Simulation summary

Formula & Functional & Remark & log10 of an upper bound on the high-pressure rate constant in s⁻¹ at 200 °C & log10 of an upper bound on the high-pressure rate constant in s⁻¹ at 300 °C & log10 of an upper bound on the high-pressure rate constant in s⁻¹ at 400 °C \\
\hline
the gas-phase reaction Se(NMe2) → Se + NMe2 & a collision-limit estimate on r2SCAN-D4//PBE0-D3(BJ) & not checked against measurements & -9.7 & -5.1 & -1.9 \\
gas-phase reaction SeCl(NH2) → SeCl + NH2 & a collision-limit estimate on PBE0-D3(BJ) & not checked against measurements & -10.9 & -6.0 & -2.5 \\
the gas-phase reaction PdI → Pd + I & a collision-limit estimate on r2SCAN-D4//PBE0-D3(BJ) & not checked against measurements & -11.0 & -6.7 & -3.7 \\
gas-phase reaction SiCl2(OH2) → SiCl2 + H2O & a collision-limit estimate on PBE0-D3(BJ) & not checked against measurements & 11.3 & 12.2 & 12.8 \\